DFT results

O7RuTi2 (P4_2/mnm, tetragonal) by r2SCAN+rVV10 -> magnetic moment per atom 0.00 Bohr magnetons per atom
Cu3MgSi4O12 (P2/m) by r2SCAN+U -> cell volume per atom 11.6 A^3/atom
RuO(NO3)2 (P4bm) by PET-OMat, harmonic, on a structure that the potential relaxed and DFT didn't -> MLIP-predicted lowest ω_opt(Γ) (< 0 if imaginary) 64 cm^-1, ML-potential frequency of the top Gamma-point phonon excluding the LO shift 1560 cm^-1, MLIP-predicted frequency of the softest cell-doubling mode (negative for an unstable mode) 39 cm^-1, imaginary soft-mode frequency from an ML potential (most negative value, 0 if none) 0 cm^-1, phonon ω_max (MLIP) 1569 cm^-1, MLIP-predicted mean phonon wavenumber 548 cm^-1
GeTa4 (Pmn2_1, orthorhombic) by r2SCAN -> cell volume per atom 17.4 A^3/atom